Calculated properties

Formula & System & Method & Remark & Result \\
\hline
unsupported 6-cation-layer (100) slab cleaved from ferroelectric o-HfO2 (Pca21) & polar axis c, 1×2 cell, bare, doped with 2 N for O and 1 O vacancy per 51 Å² cell, dopants in the outermost cation layer & r2SCAN+rVV10 & not checked against measurements; the doped film is only metastable & mean number of cations bound to N 4; ⟨d_bond⟩ of N 2.130 angstrom; average net Bader charge per N atom -1.66 e; minimum distance between nitrogen atoms 4.86 angstrom; shortest N–V_O distance 3.92 angstrom; average change in bond vectors far from the dopants 0.03 angstrom \\
unsupported 6-cation-layer (001) slab cleaved from ferroelectric o-Hf0.5Zr0.5O2 (Pca21) & polar axis c, Hf and Zr in alternate planes, 1×2 cell, with 2 × (OH⁻ added on the positive face and H⁺ added on the negative face), doped with 2 N for O and 1 O vacancy per 53 Å² cell, dopants in the outermost cation layer at the polarization's negative face & r2SCAN+rVV10 & not checked against measurements; includes a lasting rearrangement of the host & mean number of cations bound to N 4; ⟨d_bond⟩ of N 2.180 angstrom; average net Bader charge per N atom -1.73 e; mean number of cations bound to NH2 2; mean bond length of NH2 2.33 Å; mean Bader charge of NH2 -0.62 e \\